Calculated properties

| Crystal | Symmetry | Theory | Average distance from the Pb site to its 4 nearest neighbors [angstrom] |
|---|---|---|---|
| SnPb5Si2 | Cm | GGA-PBE | 2.957 |
| Pb₃GeO₄ | Cm | rev-vdW-DF2 | 2.429 |
| PbHg₃Te₄ | Cm | GGA-PBEsol | 3.170 |
| Pb₂CdMgO₄ | Pm | r2SCAN meta-GGA | 2.508 |
| SnGe₄Pb | C2 | GGA-PBEsol | 2.855 |
| Pb3Ge5 | Pm | GGA-PBEsol | 2.717 |
| Pb₆Se₃TeS₂ | P2 | r2SCAN meta-GGA | 3.038 |
| PbSi5Ge6 | Cm | r2SCAN meta-GGA | 2.632 |
| BaPbZr2O6 | Pm | DFT-LDA | 2.570 |
| PbSi5C5Sn | Pm | GGA-PBEsol | 2.852 |
| Pb₂Hg₃K₂S₈ | C2 | GGA-PBEsol | 2.508 |
| PbSi₇ | Pm | r2SCAN meta-GGA | 2.594 |
| Pb₂CdTe₃ | C2 | GGA-PBEsol | 3.152 |
| Pb2SiGe3 | Cm | r2SCAN meta-GGA | 2.773 |
| PbGe₃Si₂N₈ | C2 | GGA-PBEsol | 2.075 |
| PbSi₂N₄ | Pm | GGA-PBEsol | 2.121 |
| Sn₃GePb₃ | Cm | r2SCAN meta-GGA | 2.911 |
| PbSi3C3Sn | Cm | GGA-PBEsol | 2.720 |